First-principles data

At the r2SCAN+rVV10 level, AgTl$_{3}$ICl$_{3}$ [R3m, rhombohedral] shows a magnetic moment of 0.00 μB/atom.

According to r2SCAN+rVV10, SnBiBaKTe$_{5}$ [Cmc2$_{1}$, orthorhombic] has a G of 11.9 GPa and a Young's modulus (Y) of 30.7 GPa.

At the r2SCAN+U+rVV10 level, MoFeO4Br [Cm] shows a magnetic moment of 0.00 μB/atom.

According to DFT (PBE), InCuLa$_{2}$S$_{5}$ [Cmc2$_{1}$, orthorhombic] has a heat of formation of -1.41 eV per atom.